First-principles data

Ru4 Sc3 Ta1 (001) (I4/mmm, #139) by DFT (r2SCAN) -> surface energy 2.58 J m-2